First-principles data

crystal; symmetry; system; method; remark; result; experimental value
CdIn3Ir4Rh4Al4; P-43m; -; HSE06 hybrid DFT; -; N(E) within ~0.4 eV of E_F 0.197 states/eV per atom; -
TiPtS2Se2; P-3m1; -; rVV10; -; softest optical mode frequency at q = 0 (negative if unstable) 33.82 cm-1; -
K2PdF6; Fm-3m; -; DD-PBE0; -; computed VBM–CBM gap 7.8 eV; -
Sc5PdGa4; P4/mmm; -; HSE12+SOC; -; computed VBM–CBM gap 0.0 eV; -
Pd4In3; R-3; +2.25% axial strain in the [1-100] direction; DFT (PBEsol); -; V/N 17 Å3/atom; -
Sc3Au2Al2Zn2; Cm; -; DFT (PBEsol); -; "N(E) within ~0.2 eV of E_F 0.613 states/eV per atom; modulus of rigidity (Hill average) 53.79 GPa; polycrystalline Young's modulus (Hill) 136.9 GPa; polycrystalline Poisson's ratio ν (Hill average) 0.273; longitudinal sound velocity v_l (polycrystalline) 4.790 km s⁻¹; transverse wave speed c_T in a polycrystalline solid 2.677 km s⁻¹"; -
LuSe5; Cmcm; +3% biaxial strain parallel to (010), zero out-of-plane strain; r2SCAN+D3(BJ); -; "N(E) within ~0.4 eV of E_F 0.568 states/eV per atom; energy relative to the unstrained structure 15.69 meV atom⁻¹; mean biaxial stress (tension positive) 2.797 GPa"; -
Sr4Ga6O12S; I-43m; +2.25% biaxial strain parallel to (001), zero out-of-plane strain; HSE06 hybrid DFT; -; computed minimum direct energy gap 3.518 eV; -
CaH4O2Br2; C2/m; -; DFT (PBEsol); -; static ε_r 5; -
Ti4Al; I4/mmm; -; PBEsol+DMFT; -; "long-time d-shell moment in the paramagnet (maximum over sites) 0.212 μ_B; largest instantaneous d-shell magnetic moment 1.681 μ_B; mass enhancement m*/m 1.221"; -
In4GaSb4As; I-4m2; -; r2SCAN meta-GGA; -; V/N 33 Å3/atom; -
Hg2Mg3SSe4; R3m; +0.8% uniaxial strain along [0001]; r2SCAN meta-GGA; -; "energy relative to the unstrained structure 0.328 meV atom⁻¹; applied uniaxial stress (σ > 0 for tension) 0.509 GPa"; -
RhCu4Al5; C2/m; +1.5% biaxial strain in the (010) plane; HISS; -; "N(E) within ~0.2 eV of E_F 0.221 states/eV per atom; energy relative to the unstrained structure 5.026 meV atom⁻¹; mean biaxial stress (tension positive) 3.754 GPa"; -
Hf2ZrN2; R3m; -; PET-OMat-S (machine-learned potential); -; softest optical mode frequency at q = 0 (negative if unstable) 93.66 cm-1; -
Ca5Ga4Sn; P4/mmm; -; HISS+SOC; -; computed VBM–CBM gap 0.0 eV; -
ZnGa2S2TeSe; P1; -; rMS-RPBEl; -; "hole conductivity effective mass (directional harmonic mean) 0.390 m_e; median optical transition energy 5.311 eV"; -
YRu2GeC; Cmcm; -; PET-OMat-S (machine-learned potential); -; incompressibility 166 GPa; -
PbH4; I-43m; -; rev-vdW-DF2; -; enthalpy of formation 0.5 eV/atom; -
HgMgTe2; P3m1; -; DFT-LDA; -; enthalpy of formation -0.5 eV/atom; -
TaRu; P4/mmm; at a pressure of 4 GPa; BLYP; -; "N(E) within ~0.2 eV of E_F 1.085 states/eV per atom; Fermi-surface average of v_F 4.662 10⁵ m/s"; -
NiCo6Ge; P-6m2; -1.5% biaxial strain parallel to (0001); SevenNet-l3i5 (machine-learned potential); -; V/N 11 Å3/atom; -
CaLaAg2Pb2; P-3m1; -; MACE-MPA-0 (machine-learned potential); -; enthalpy of formation -0.4 eV/atom; -
C2Cl4N3P; Cmcm; at a pressure of 8 GPa; HSE06+D3(BJ); without LO-TO splitting; highest Γ-point phonon frequency 1633 cm-1; -
MgBe2Zn2S5; R3m; -1% biaxial strain parallel to (10-10); DFT (PBEsol); -; electron effective mass 0.43 m_e; -
CdGeAs2; P-4m2; -; DFT (PBEsol); -; "D_calc 5.512 g/cc; average distance from each atom to its closest neighbor 2.515 angstrom; lattice parameter a 4.075 angstrom; c 6.075 angstrom; average distance from the Cd site to its 4 nearest neighbors 2.596 angstrom"; CdGeAs2 (chalcopyrite, I-42d): density 5.6 g/cm³ (298 K, crystalline)
Sn3HgSTe3; R3m; -; MACE-MPA-0 (machine-learned potential); -; enthalpy of formation -0.3 eV/atom; -
Ti2SnPtTe8; P2/m; -; r2SCAN+D3(BJ); -; enthalpy of formation -0.5 eV/atom; -
LiInGeS4; I-4; -; WC; doubtful; hole conductivity effective mass (directional harmonic mean) 1.002 m_e; -
SrSn5Te6; C2/m; -; PET-OMat-S (machine-learned potential); without LO-TO splitting; highest Γ-point phonon frequency 121 cm-1; -
NbCu7; Fm-3m; -; HSE06 hybrid DFT; -; computed VBM–CBM gap 0.0 eV; -
SbSO; I4/mmm; -; optB86b-vdW; doubtful: it includes the strain energy of another functional's geometry; enthalpy of formation -0.9 eV/atom; -
CrFeCo4Al2; R-3m; -; SevenNet-0 (machine-learned potential); -; "elastic stiffness coefficient c44 41.85 GPa; polycrystalline Poisson's ratio ν (Hill average) 0.375; longitudinal sound velocity v_l (polycrystalline) 5.926 km s⁻¹; transverse wave speed c_T in a polycrystalline solid 2.653 km s⁻¹; θ_D^el 393.6 K"; -